Computed values

Calculations on CsLiAl2Te2S2 (space group #12) with r2SCAN+rVV10 yield a bulk modulus B of 16 GPa.
With DFT-r2SCAN, we obtain for the (010) surface of BiIn2O3F3 (space group P2/c) a specific surface energy of 0.27 J m⁻².
Calculations on BaCaO2 (space group #62) with r2SCAN+rVV10 yield a density of 5.00 g/cm3, an energy relative to the most stable decomposition products of 59 meV/atom and a cohesion energy of 5.53 eV per atom.
With HSEsol, we obtain for Ba16Al7TiGeSb7S40 (space group #8) a ΔE_f of -1.59 eV per atom.
With r2SCAN+rVV10, we obtain for La4SnO4Cl2 (space group #139) a ΔE_f of -3.22 eV per atom.
With DFT-r2SCAN, we obtain for hafnium molybdate (HfMo2O8) (space group #163) a density of 4.68 g/cm3, an energy relative to the most stable decomposition products of -10 meV/atom and a cohesion energy of 6.22 eV per atom.
Calculations on Be11CrSe12 (1 1 3) (space group #43) with DFT-r2SCAN (remark: perhaps lowered by a distortion) yield a specific surface energy of 0.11 J m⁻².
Calculations on Co2Pt6B (space group #225) with DFT-r2SCAN yield a total magnetic moment per atom of 0.00 μ_B/atom.
With DFT-HSE06, we obtain for Na4Zr3O8 (space group #213) a calculated min. direct gap of 6.30 eV and a calculated band-gap energy (incl. SOC) of 6.29 eV.
Calculations on Nb2PtTe6 (space group #12) with r2SCAN+D4 yield an energy per unit area required to peel a layer from the bulk of 18.9 meV Å⁻².
With r2SCAN+rVV10, we obtain for the (101) surface of RhHg2 (space group P4/mmm) a specific surface energy of 1.31 J m⁻².
With DFT-HSE06, we obtain for LaPI (space group #12) a calculated min. direct gap of 1.09 eV and a calculated band-gap energy (incl. SOC) of 0.64 eV.